Calculated properties

formula & symmetry & theory & result \\
\hline
Ta₆Cr₃Fe₃C₂ & #44 & r2SCAN meta-GGA & saturation magnetization 0.38 T; spin polarization at EF 76 % \\
InTe & C2/m & r²SCAN+rVV10 shifted to the HSE06 gap & calculated excess of the optical onset over the energy gap 0.38 eV; direct-transition absorption onset at α = 10 × 10⁴ cm⁻¹ 1.95 eV; direct optical absorption coefficient α at λ = 589 nm 14 per μm; ideal solar cell efficiency η (thickness L = 0.5 μm, direct absorption) 15.4 % \\
C₃H₆N₈O & #14 & r²SCAN+rVV10 & convex hull distance ΔE_hull 209 meV atom⁻¹; cohesive energy per atom 4.47 eV/atom; ρ 1.71 g cm⁻³ \\
6H-Ba₃YIr₂O₉ & - & r2SCAN meta-GGA & orbital-resolved DOS at EF for Ba 5d (eV⁻¹ per Ba atom) 0.045; orbital-resolved DOS at EF for Y 4d (eV⁻¹ per Y atom) 0.021; orbital-resolved DOS at EF for Ir 5d (eV⁻¹ per Ir atom) 1.02; orbital-resolved DOS at EF for O 2p (eV⁻¹ per O atom) 0.22 \\